Compound, Space group, Functional, Result
Sc4NiIr2, "R-3m, No. 166", r2SCAN, electric field gradient (EFG) Vzz at nickel nuclei -0.49 ×10²¹ V/m²; Ni-site field-gradient asymmetry parameter 0.00; magnitude of CQ(Ni) 1.92 MHz; highest NQR transition frequency for Ni 0.961 MHz
Mg4Pd5In, "P4/mmm, No. 123", r2SCAN, worst-axis resistivity scaling figure of merit ρ0 × λ 11.1 ×10⁻¹⁶ Ω m²
Y2RuGe, "P21/m, No. 11", r2SCAN, ε1 at 633 nm -3.1; imaginary dielectric function ε2(633 nm) 19
Ti2CrIr2AgAl2, "P-4m2, No. 115", r2SCAN, site-projected magnetic moment of Ti -0.27 μB; site-projected magnetic moment of Cr 1.97 μB
Sn2SeS3, "Cm, No. 8", r²SCAN+rVV10, average partial charge on tin by Bader partitioning 1.61 e; average partial charge on selenium by Bader partitioning -0.67 e; average partial charge on sulfur by Bader partitioning -0.85 e
Rb5Pa3Te8, R-3m, r²SCAN+rVV10, formation enthalpy -1.2 eV atom⁻¹
Li4PmTm3Se8, "R-3m, No. 166", r2SCAN, E above hull 5 meV/atom; calculated density 5.93 g/cc
Rh4AuZnGa2, "P4/mmm, No. 123", r2SCAN, density of states at the Fermi level with spin-orbit coupling 0.80 per eV per atom
Rb2CuAlP2, "Ibam, No. 72", HSE06, theoretical Eg^dir 1.64 eV; theoretical E_gap with SO coupling 1.60 eV
EuYb2SbBr3, P4/mmm, r²SCAN+rVV10, worst-axis resistivity scaling figure of merit ρ0 × λ 828 ×10⁻¹⁶ Ω m²; transport spin polarisation 97 %
Ba4Ga6O12S, "I-43m, No. 217", r²SCAN shifted to the HSE06 gap, "lowest photon energy with direct absorption coefficient α_dir ≥ 10 μm⁻¹ 5.18 eV; absorption coefficient at 589 nm from direct transitions 0.00 per μm; ideal solar cell efficiency η (thickness L = 0.5 μm, direct absorption) 0.7 %"
ZrNb3O6, R-3, HSE06, theoretical Eg^dir 2.18 eV; theoretical E_gap with SO coupling 1.94 eV
La2Mn3FeSi4, P-4m2, r2SCAN, electric field gradient (EFG) Vzz at lanthanum nuclei 1.88 ×10²¹ V/m²; La-site field-gradient asymmetry parameter 0.48; magnitude of CQ(La) 9.35 MHz; highest NQR transition frequency for La 1.95 MHz; electric field gradient (EFG) Vzz at iron nuclei 0.36 ×10²¹ V/m²; Fe-site field-gradient asymmetry parameter 0.00
Ca2La2Pt3, "R-3m, No. 166", r2SCAN, average partial charge on calcium by Bader partitioning 1.34 e; average partial charge on lanthanum by Bader partitioning 1.40 e; average partial charge on platinum by Bader partitioning -1.83 e
USnCl6, "P-31c, No. 163", r²SCAN+U, magnetic moment 0.2 μ_B/atom
Ca2ZnF8, "P-1, No. 2", r2SCAN, formation enthalpy -2.9 eV atom⁻¹